{"compound": "ordered Rb0.5K0.5O", "space_group": "C2/c, #15", "system": "under uniaxial strain of +1.5% in the [001] direction", "method": "mBJ", "calculated band gap [eV]": 5.43}
{"compound": "Si3C", "space_group": "P3m1, #156", "system": "6 GPa", "method": "GFN1-xTB (tight binding)", "calculated band gap [eV]": 0.00}
{"compound": "Mg2Sc2Ir4B", "space_group": "I4/mmm, #139", "method": "r2SCAN meta-GGA", "calculated band gap [eV]": 0.00}
{"compound": "AgSnF6", "space_group": "P-1, #2", "system": "(001) plane strained biaxially by +1.5%", "method": "OFR2", "calculated band gap [eV]": 0.00}
{"compound": "La3Bi6SbAs2", "space_group": "C2/m, #12", "method": "r2SCAN meta-GGA", "calculated band gap [eV]": 0.00}
{"compound": "Mg6GeO8", "space_group": "Fm-3m, #225", "system": "3 GPa", "method": "TPSS", "calculated band gap [eV]": 4.41}
{"compound": "MnPd8", "space_group": "I4/mmm, #139", "method": "rev-vdW-DF2", "calculated band gap [eV]": 0.00}
{"compound": "LuNbO4", "space_group": "F-43m, #216", "method": "HSE06 hybrid DFT", "calculated band gap [eV]": 6.10}